- bare Mo(110), band of the umbrella of CH3 bonded to C (mixed with the antisymmetric deformation of CH3 bonded to C; the lower in wavenumber of 2 such; one mode per cell) at the reacting site before the step Et* → CH2=CH2* + H* (earlier: Et is adsorbed alone), 1.1 nm² cell: rev-vdW-DF2 (remark: such values missed their lab check in r2SCAN+rVV10) vibrational frequency in the harmonic approximation 1382 cm^-1
- 4H-SiC (space group P63mc), Ti on Si's site next to interstitial H, on the quasi-cubic site of Si, net spin 1 μB at charge 0 and 0 μB at charge -1, in a metastable form at charge 0: HISS (remark: one charge is never the lowest (negative U); a lower electronic state was found; other motions may carry the capture; the carrier moves to other atoms on the way, and a lower barrier may exist; one vibration describes it poorly; such barriers missed their lab check, and real ones can be far lower) Marcus barrier for valence-band hole capture by the -1 charge state 0.01 eV